DFT results

binary-encounter-Bethe (BEB) theory on Hartree-Fock orbitals with an ωB97M-V threshold gives gaseous Ga(SH)3 (name: tris(sulfanyl)gallium) (remark: not checked against measurements) a k_ion (Maxwellian electrons, kBT = 2 eV) of 4.8e-16 m³/s, a k_ion (Maxwellian electrons, kBT = 3 eV) of 3.8e-15 m³/s, a k_ion (Maxwellian electrons, kBT = 5 eV) of 2.4e-14 m³/s and a k_ion (Maxwellian electrons, kBT = 10 eV) of 1.1e-13 m³/s.

binary-encounter-Bethe (BEB) theory on Hartree-Fock orbitals with an ωB97M-V threshold predicts that gaseous Mo(C4H6)(CO)4 (name: (butadiene)tetracarbonylmolybdenum) (remark: not checked against measurements; Hartree-Fock's electronic state may differ from DFT's) has a k_ion (Maxwellian electrons, kBT = 2 eV) of 1.1e-15 m³/s, a k_ion (Maxwellian electrons, kBT = 3 eV) of 6.5e-15 m³/s, a k_ion (Maxwellian electrons, kBT = 5 eV) of 3.4e-14 m³/s and a k_ion (Maxwellian electrons, kBT = 10 eV) of 1.6e-13 m³/s.

binary-encounter-Bethe (BEB) theory on Hartree-Fock orbitals with an ωB97M-V threshold gives gaseous BF3(py) (name: trifluoro(pyridine)boron) (remark: not checked against measurements) a k_ion (Maxwellian electrons, kBT = 2 eV) of 1.2e-16 m³/s, a k_ion (Maxwellian electrons, kBT = 3 eV) of 1.3e-15 m³/s, a k_ion (Maxwellian electrons, kBT = 5 eV) of 1.1e-14 m³/s and a k_ion (Maxwellian electrons, kBT = 10 eV) of 7.1e-14 m³/s.

binary-encounter-Bethe (BEB) theory on Hartree-Fock orbitals with an ωB97M-V threshold gives gaseous SiH(OSiH3) (name: hydrido(siloxo)silicon) (remark: not checked against measurements) a k_ion (Maxwellian electrons, kBT = 2 eV) of 3.8e-16 m³/s, a k_ion (Maxwellian electrons, kBT = 3 eV) of 2.6e-15 m³/s, a k_ion (Maxwellian electrons, kBT = 5 eV) of 1.5e-14 m³/s and a k_ion (Maxwellian electrons, kBT = 10 eV) of 6.9e-14 m³/s.

binary-encounter-Bethe (BEB) theory on Hartree-Fock orbitals with an ωB97M-V threshold predicts that gaseous Ge(O)H (name: hydridooxogermanium) (remark: not checked against measurements; its ionization threshold is unsure) has a k_ion (Maxwellian electrons, kBT = 2 eV) of 1.8e-16 m³/s, a k_ion (Maxwellian electrons, kBT = 3 eV) of 1.4e-15 m³/s, a k_ion (Maxwellian electrons, kBT = 5 eV) of 7.9e-15 m³/s and a k_ion (Maxwellian electrons, kBT = 10 eV) of 3.8e-14 m³/s.

binary-encounter-Bethe (BEB) theory on Hartree-Fock orbitals with an ωB97M-V threshold predicts that gaseous CHF2CH2 (name: 2,2-difluoroethyl radical) (remark: not checked against measurements) has a k_ion (Maxwellian electrons, kBT = 2 eV) of 5.7e-17 m³/s, a k_ion (Maxwellian electrons, kBT = 3 eV) of 5.2e-16 m³/s, a k_ion (Maxwellian electrons, kBT = 5 eV) of 4.2e-15 m³/s and a k_ion (Maxwellian electrons, kBT = 10 eV) of 2.8e-14 m³/s.

binary-encounter-Bethe (BEB) theory on Hartree-Fock orbitals with an ωB97M-V threshold gives gaseous Co(EtCp)H (name: (ethylcyclopentadienyl)hydridocobalt) (remark: not checked against measurements; its ionization threshold is unsure; Hartree-Fock's electronic state may differ from DFT's) a k_ion (Maxwellian electrons, kBT = 2 eV) of 6.9e-16 m³/s, a k_ion (Maxwellian electrons, kBT = 3 eV) of 4.6e-15 m³/s, a k_ion (Maxwellian electrons, kBT = 5 eV) of 2.6e-14 m³/s and a k_ion (Maxwellian electrons, kBT = 10 eV) of 1.3e-13 m³/s.

binary-encounter-Bethe (BEB) theory on Hartree-Fock orbitals with an ωB97M-V threshold gives gaseous BiBr2 (name: bismuth dibromide) (remark: not checked against measurements) a k_ion (Maxwellian electrons, kBT = 2 eV) of 6.3e-16 m³/s, a k_ion (Maxwellian electrons, kBT = 3 eV) of 4.5e-15 m³/s, a k_ion (Maxwellian electrons, kBT = 5 eV) of 2.5e-14 m³/s and a k_ion (Maxwellian electrons, kBT = 10 eV) of 1.1e-13 m³/s.

binary-encounter-Bethe (BEB) theory on Hartree-Fock orbitals with an ωB97M-V threshold gives gaseous GeMe2(SiH3) (name: dimethyl(silyl)germanium) (remark: not checked against measurements) a k_ion (Maxwellian electrons, kBT = 2 eV) of 7.9e-16 m³/s, a k_ion (Maxwellian electrons, kBT = 3 eV) of 4.6e-15 m³/s, a k_ion (Maxwellian electrons, kBT = 5 eV) of 2.5e-14 m³/s and a k_ion (Maxwellian electrons, kBT = 10 eV) of 1.1e-13 m³/s.

binary-encounter-Bethe (BEB) theory on Hartree-Fock orbitals with an ωB97M-V threshold gives gaseous SiF2(NEtMe) (name: (ethylmethylamido)difluorosilicon) (remark: not checked against measurements) a k_ion (Maxwellian electrons, kBT = 2 eV) of 3e-16 m³/s, a k_ion (Maxwellian electrons, kBT = 3 eV) of 2.1e-15 m³/s, a k_ion (Maxwellian electrons, kBT = 5 eV) of 1.4e-14 m³/s and a k_ion (Maxwellian electrons, kBT = 10 eV) of 8e-14 m³/s.

binary-encounter-Bethe (BEB) theory on Hartree-Fock orbitals with an ωB97M-V threshold gives gaseous Y(OMe)2 (name: dimethoxoyttrium) (remark: not checked against measurements; Hartree-Fock's electronic state may differ from DFT's) a k_ion (Maxwellian electrons, kBT = 2 eV) of 2.9e-15 m³/s, a k_ion (Maxwellian electrons, kBT = 3 eV) of 1e-14 m³/s, a k_ion (Maxwellian electrons, kBT = 5 eV) of 3.5e-14 m³/s and a k_ion (Maxwellian electrons, kBT = 10 eV) of 1.2e-13 m³/s.

binary-encounter-Bethe (BEB) theory on Hartree-Fock orbitals with an ωB97M-V threshold gives gaseous Al(iPr)3 (name: triisopropylaluminium) (remark: not checked against measurements) a k_ion (Maxwellian electrons, kBT = 2 eV) of 8.7e-16 m³/s, a k_ion (Maxwellian electrons, kBT = 3 eV) of 6.1e-15 m³/s, a k_ion (Maxwellian electrons, kBT = 5 eV) of 3.8e-14 m³/s and a k_ion (Maxwellian electrons, kBT = 10 eV) of 2e-13 m³/s.

binary-encounter-Bethe (BEB) theory on Hartree-Fock orbitals with an ωB97M-V threshold predicts that gaseous BH2(NMe3) (name: dihydrido(trimethylamine)boron) (remark: not checked against measurements) has a k_ion (Maxwellian electrons, kBT = 2 eV) of 1.8e-15 m³/s, a k_ion (Maxwellian electrons, kBT = 3 eV) of 6.8e-15 m³/s, a k_ion (Maxwellian electrons, kBT = 5 eV) of 2.6e-14 m³/s and a k_ion (Maxwellian electrons, kBT = 10 eV) of 1.1e-13 m³/s.

binary-encounter-Bethe (BEB) theory on Hartree-Fock orbitals with an ωB97M-V threshold gives gaseous CaBr (name: calcium monobromide) (remark: not checked against measurements) a k_ion (Maxwellian electrons, kBT = 2 eV) of 2.8e-15 m³/s, a k_ion (Maxwellian electrons, kBT = 3 eV) of 1.1e-14 m³/s, a k_ion (Maxwellian electrons, kBT = 5 eV) of 3.7e-14 m³/s and a k_ion (Maxwellian electrons, kBT = 10 eV) of 1.1e-13 m³/s.

binary-encounter-Bethe (BEB) theory on Hartree-Fock orbitals with an ωB97M-V threshold gives gaseous Ni(C2Me2)(CO)3 (name: (2-butyne)tricarbonylnickel) (remark: not checked against measurements; its ionization threshold is unsure; Hartree-Fock's electronic state may differ from DFT's) a k_ion (Maxwellian electrons, kBT = 2 eV) of 4.4e-16 m³/s, a k_ion (Maxwellian electrons, kBT = 3 eV) of 2.9e-15 m³/s, a k_ion (Maxwellian electrons, kBT = 5 eV) of 1.8e-14 m³/s and a k_ion (Maxwellian electrons, kBT = 10 eV) of 1e-13 m³/s.

binary-encounter-Bethe (BEB) theory on Hartree-Fock orbitals with an ωB97M-V threshold predicts that gaseous MoO2(Me-amd)2 (name: bis(N,N'-dimethylacetamidinato)dioxomolybdenum) (remark: not checked against measurements; Hartree-Fock's electronic state may differ from DFT's) has a k_ion (Maxwellian electrons, kBT = 2 eV) of 8.3e-16 m³/s, a k_ion (Maxwellian electrons, kBT = 3 eV) of 5.9e-15 m³/s, a k_ion (Maxwellian electrons, kBT = 5 eV) of 3.8e-14 m³/s and a k_ion (Maxwellian electrons, kBT = 10 eV) of 2.1e-13 m³/s.

binary-encounter-Bethe (BEB) theory on Hartree-Fock orbitals with an ωB97M-V threshold gives gaseous RhBr3 (name: rhodium tribromide) (remark: not checked against measurements; Hartree-Fock's electronic state may differ from DFT's; a ground state's spin is unsure) a k_ion (Maxwellian electrons, kBT = 2 eV) of 6.7e-16 m³/s, a k_ion (Maxwellian electrons, kBT = 3 eV) of 5e-15 m³/s, a k_ion (Maxwellian electrons, kBT = 5 eV) of 2.9e-14 m³/s and a k_ion (Maxwellian electrons, kBT = 10 eV) of 1.4e-13 m³/s.

binary-encounter-Bethe (BEB) theory on Hartree-Fock orbitals with an ωB97M-V threshold gives gaseous SbF3 (name: antimony trifluoride) (remark: not checked against measurements) a k_ion (Maxwellian electrons, kBT = 2 eV) of 2.8e-17 m³/s, a k_ion (Maxwellian electrons, kBT = 3 eV) of 3.5e-16 m³/s, a k_ion (Maxwellian electrons, kBT = 5 eV) of 3.5e-15 m³/s and a k_ion (Maxwellian electrons, kBT = 10 eV) of 2.6e-14 m³/s.

binary-encounter-Bethe (BEB) theory on Hartree-Fock orbitals with an ωB97M-V threshold predicts that gaseous SnMe(OH)2 (name: dihydroxo(methyl)tin) (remark: not checked against measurements) has a k_ion (Maxwellian electrons, kBT = 2 eV) of 3e-16 m³/s, a k_ion (Maxwellian electrons, kBT = 3 eV) of 2.1e-15 m³/s, a k_ion (Maxwellian electrons, kBT = 5 eV) of 1.3e-14 m³/s and a k_ion (Maxwellian electrons, kBT = 10 eV) of 6.6e-14 m³/s.

binary-encounter-Bethe (BEB) theory on Hartree-Fock orbitals with an ωB97M-V threshold gives gaseous PbI2 (name: lead diiodide) (remark: not checked against measurements; too low, as an outer core shell is left out) a k_ion (Maxwellian electrons, kBT = 2 eV) of 1.1e-15 m³/s, a k_ion (Maxwellian electrons, kBT = 3 eV) of 7.3e-15 m³/s, a k_ion (Maxwellian electrons, kBT = 5 eV) of 3.7e-14 m³/s and a k_ion (Maxwellian electrons, kBT = 10 eV) of 1.5e-13 m³/s.

binary-encounter-Bethe (BEB) theory on Hartree-Fock orbitals with an ωB97M-V threshold predicts that gaseous Ir(thd)(CO) (name: carbonyl(2,2,6,6-tetramethyl-3,5-heptanedionato)iridium) (remark: not checked against measurements; Hartree-Fock's electronic state may differ from DFT's) has a k_ion (Maxwellian electrons, kBT = 2 eV) of 1.1e-15 m³/s, a k_ion (Maxwellian electrons, kBT = 3 eV) of 7.5e-15 m³/s, a k_ion (Maxwellian electrons, kBT = 5 eV) of 4.5e-14 m³/s and a k_ion (Maxwellian electrons, kBT = 10 eV) of 2.4e-13 m³/s.

binary-encounter-Bethe (BEB) theory on Hartree-Fock orbitals with an ωB97M-V threshold gives gaseous SnMe3(acac) (name: (acetylacetonato)trimethyltin) (remark: not checked against measurements) a k_ion (Maxwellian electrons, kBT = 2 eV) of 6.4e-16 m³/s, a k_ion (Maxwellian electrons, kBT = 3 eV) of 4.9e-15 m³/s, a k_ion (Maxwellian electrons, kBT = 5 eV) of 3.2e-14 m³/s and a k_ion (Maxwellian electrons, kBT = 10 eV) of 1.7e-13 m³/s.

binary-encounter-Bethe (BEB) theory on Hartree-Fock orbitals with an ωB97M-V threshold predicts that gaseous Os(OH)4 (name: tetrahydroxoosmium) (remark: not checked against measurements; its ionization threshold is unsure; Hartree-Fock's electronic state may differ from DFT's; a ground state's spin is unsure) has a k_ion (Maxwellian electrons, kBT = 2 eV) of 1.4e-16 m³/s, a k_ion (Maxwellian electrons, kBT = 3 eV) of 1.3e-15 m³/s, a k_ion (Maxwellian electrons, kBT = 5 eV) of 1e-14 m³/s and a k_ion (Maxwellian electrons, kBT = 10 eV) of 6.2e-14 m³/s.

binary-encounter-Bethe (BEB) theory on Hartree-Fock orbitals with an ωB97M-V threshold gives gaseous AlMe(OH2) (name: aqua(methyl)aluminium) (remark: not checked against measurements) a k_ion (Maxwellian electrons, kBT = 2 eV) of 1.7e-15 m³/s, a k_ion (Maxwellian electrons, kBT = 3 eV) of 7.4e-15 m³/s, a k_ion (Maxwellian electrons, kBT = 5 eV) of 2.8e-14 m³/s and a k_ion (Maxwellian electrons, kBT = 10 eV) of 9.8e-14 m³/s.

binary-encounter-Bethe (BEB) theory on Hartree-Fock orbitals with an ωB97M-V threshold predicts that gaseous Ir(chd) (name: (1,3-cyclohexadiene)iridium) (remark: not checked against measurements; Hartree-Fock's electronic state may differ from DFT's) has a k_ion (Maxwellian electrons, kBT = 2 eV) of 1.7e-15 m³/s, a k_ion (Maxwellian electrons, kBT = 3 eV) of 8.1e-15 m³/s, a k_ion (Maxwellian electrons, kBT = 5 eV) of 3.8e-14 m³/s and a k_ion (Maxwellian electrons, kBT = 10 eV) of 1.6e-13 m³/s.

binary-encounter-Bethe (BEB) theory on Hartree-Fock orbitals with an ωB97M-V threshold predicts that gaseous CoCl2(OH) (name: dichloro(hydroxo)cobalt) (remark: not checked against measurements; Hartree-Fock's electronic state may differ from DFT's) has a k_ion (Maxwellian electrons, kBT = 2 eV) of 1.1e-16 m³/s, a k_ion (Maxwellian electrons, kBT = 3 eV) of 1.3e-15 m³/s, a k_ion (Maxwellian electrons, kBT = 5 eV) of 1e-14 m³/s and a k_ion (Maxwellian electrons, kBT = 10 eV) of 6.2e-14 m³/s.

binary-encounter-Bethe (BEB) theory on Hartree-Fock orbitals with an ωB97M-V threshold gives gaseous InH2(hmds) (name: (bis(trimethylsilyl)amido)dihydridoindium) (remark: not checked against measurements) a k_ion (Maxwellian electrons, kBT = 2 eV) of 6.8e-16 m³/s, a k_ion (Maxwellian electrons, kBT = 3 eV) of 5.5e-15 m³/s, a k_ion (Maxwellian electrons, kBT = 5 eV) of 3.7e-14 m³/s and a k_ion (Maxwellian electrons, kBT = 10 eV) of 2e-13 m³/s.

binary-encounter-Bethe (BEB) theory on Hartree-Fock orbitals with an ωB97M-V threshold predicts that gaseous NbFCl4 (name: tetrachlorofluoroniobium) (remark: not checked against measurements; Hartree-Fock's electronic state may differ from DFT's) has a k_ion (Maxwellian electrons, kBT = 2 eV) of 1.7e-16 m³/s, a k_ion (Maxwellian electrons, kBT = 3 eV) of 2e-15 m³/s, a k_ion (Maxwellian electrons, kBT = 5 eV) of 1.6e-14 m³/s and a k_ion (Maxwellian electrons, kBT = 10 eV) of 9.8e-14 m³/s.

binary-encounter-Bethe (BEB) theory on Hartree-Fock orbitals with an ωB97M-V threshold gives gaseous AsF3 (name: arsenic trifluoride) (remark: not checked against measurements) a k_ion (Maxwellian electrons, kBT = 2 eV) of 1.9e-17 m³/s, a k_ion (Maxwellian electrons, kBT = 3 eV) of 2.6e-16 m³/s, a k_ion (Maxwellian electrons, kBT = 5 eV) of 2.7e-15 m³/s and a k_ion (Maxwellian electrons, kBT = 10 eV) of 2.2e-14 m³/s.

binary-encounter-Bethe (BEB) theory on Hartree-Fock orbitals with an ωB97M-V threshold predicts that gaseous Co(OAc)2 (name: bis(acetato)cobalt) (remark: not checked against measurements; its ionization threshold is unsure; Hartree-Fock's electronic state may differ from DFT's) has a k_ion (Maxwellian electrons, kBT = 2 eV) of 1.9e-16 m³/s, a k_ion (Maxwellian electrons, kBT = 3 eV) of 1.8e-15 m³/s, a k_ion (Maxwellian electrons, kBT = 5 eV) of 1.4e-14 m³/s and a k_ion (Maxwellian electrons, kBT = 10 eV) of 8.6e-14 m³/s.

binary-encounter-Bethe (BEB) theory on Hartree-Fock orbitals with an ωB97M-V threshold predicts that gaseous MoMeCl4 (name: tetrachloro(methyl)molybdenum) (remark: not checked against measurements; Hartree-Fock's electronic state may differ from DFT's) has a k_ion (Maxwellian electrons, kBT = 2 eV) of 2.9e-16 m³/s, a k_ion (Maxwellian electrons, kBT = 3 eV) of 2.9e-15 m³/s, a k_ion (Maxwellian electrons, kBT = 5 eV) of 2.2e-14 m³/s and a k_ion (Maxwellian electrons, kBT = 10 eV) of 1.2e-13 m³/s.

binary-encounter-Bethe (BEB) theory on Hartree-Fock orbitals with an ωB97M-V threshold predicts that gaseous SiMe3(OMe) (name: methoxytrimethylsilane) (remark: not checked against measurements) has a k_ion (Maxwellian electrons, kBT = 2 eV) of 2.3e-16 m³/s, a k_ion (Maxwellian electrons, kBT = 3 eV) of 2.2e-15 m³/s, a k_ion (Maxwellian electrons, kBT = 5 eV) of 1.7e-14 m³/s and a k_ion (Maxwellian electrons, kBT = 10 eV) of 9.9e-14 m³/s.